DFT results

Formula, Symmetry, Case, Theory, min. optical phonon freq. at Γ (imag. as negative) [cm^-1]
rhombohedral RbReCl₆, R-3, under biaxial strain of +1% in the (10-10) plane, DFT-PBEsol, 37.16